Simulation summary

compound; case; method; remark; E_vac − E_F [eV]
S2 W1; isolated sheet; DFT-r2SCAN; -; 5.87
HfZrSn2Te8; sheet; DFT (LDA); -; 5.33
Br1 C2 I1 Y2; isolated sheet; SCAN; doubtful; 4.55
S1 Se1 Sn1; isolated sheet, on the lattice of WSSe; DFT-HSE06; doubtful: this k-mesh is coarse for a metal; 5.12
Ge1 Se2; isolated sheet; revTPSS; -; 5.62
Ga1 Hg1 S1 Se1; isolated sheet, -1% biaxial strain in its plane; DFT-r2SCAN; doubtful; 6.04
Ga3 S1 Se2 Te3 Tl3; isolated sheet; DFT-r2SCAN; doubtful; 4.94
NbSSe; sheet; DFT (LDA); doubtful; 5.88
VPBr; sheet, +1% biaxial strain in its plane; DFT-PBE; doubtful; 3.95
Ge2 S4 Se3 Sn2 Te1; isolated sheet, +1.6% biaxial strain in its plane; HSE03; -; 5.78
MoReSe4; sheet, +2% biaxial strain in its plane; WC; -; 4.32
Cl5 Sn1; isolated sheet; optB86b-vdW; -; 7.01